SrPt2GeAl (I-4m2, no. 119) | GGA-PBEsol | electronic density of states near the Fermi level (within about 0.2 eV) 0.467 states/eV per atom | Voigt–Reuss–Hill shear modulus 30.21 GPa | modulus of elasticity (Hill average) 82.76 GPa | C11 142.2 GPa | C12 78.72 GPa | C13 92.48 GPa
MoTi (Cmmm, no. 65) | GGA-PBEsol | electronic density of states near the Fermi level (within about 0.2 eV) 1.164 states/eV per atom | average band velocity magnitude at EF 4.559 10⁵ m/s | Voigt–Reuss–Hill shear modulus 45.84 GPa | modulus of elasticity (Hill average) 127.3 GPa | Poisson's ratio νH in the Hill approximation 0.388 | polycrystalline P-wave velocity 5.686 km s⁻¹